Within r2SCAN+rVV10, the etch step (*O)3SiF + HF(g) → (*O)2SiF2 + *OH (HF breaking the Si-O back bond) on α-cristobalite SiO2(101) slab terminated with F at an areal density of 4.9 nm⁻² (in-plane cell area of 1.63 nm²) (remark: charges from the smooth valence density) is found to have a total Bader charge of the gas-derived atoms at the transition state of -0.09 e and a total Bader charge of the gas-derived atoms in the adsorbed product state of -0.14 e.